Calculated properties

At the r²SCAN+rVV10 level, phosphoryl fluoride (POF3) in P-3m1 shows a ρ of 1.41 g cm⁻³, a decomposition energy ΔE_d (compound minus competing phases) of 58 meV per atom and a cohesive energy per atom of 4.40 eV atom⁻¹. When POF3 (phase not stated) is measured, the density is 1.7 g/cm³ (at the melting point).